Computed values

Crystal	Space group	Theory	Result	experimental value
monoclinic Mg2LaI7	P21/m	HSE06+D3	magnetic moment per atom 0.0 Bohr magnetons per atom	-
orthorhombic Al2BeTh2Si	Imm2	DFT-r2SCAN	formation energy per atom -0.6 eV per atom	-
Mg2Pt3AlGe3	I-4m2	r²SCAN, from the optical spectrum	plasma frequency of the conduction electrons 6.21 eV	-
triclinic Li2WO4 (lithium tungstate)	P-1	DFT-r2SCAN	formation energy per atom -2.4 eV per atom	Li2WO4 (trigonal, R-3): formation enthalpy = -1604 kJ/mol, or -2.375 eV/atom